Computed values

DFT-LDA gives NbScY2 (#25) a formation enthalpy of 0.26 eV per atom.
GGA-PBEsol gives ClCu4N (#215) a mass density of 5.322 g/cm3, a ⟨d_NN⟩ of 1.855 Å, a lattice constant a of 4.559 Å and an avg. NN distance at the Cl site (4 neighbors) of 2.153 Å.
optB88-vdW gives ordered Ge0.5Si4.5C2 (#8) a DOS within ~0.4 eV of E_F of 0.083 states/eV per atom.
In the lab, CuY (Pm-3m) shows a = 3.477 Å (CsCl type). GGA-PBE gives CuY (#221) a mass density of 5.999 g/cm3, a ⟨d_NN⟩ of 3.015 Å, a lattice constant a of 3.482 Å and an avg. NN distance at the Y site (8 neighbors) of 3.015 Å.